Computed values

| compound | symmetry | system | functional | Einstein wavenumber ν̃_E in the stiffest direction with the remaining atoms held fixed [cm-1] |
|---|---|---|---|---|
| 4H-SiC | P63mc | C on Si's site next to Cl on C's site, 4H polytype, charge +1, Cs symmetry, atom: the defect's C, with 3 C as neighbours | PBEsol at r2SCAN's lattice | 790 |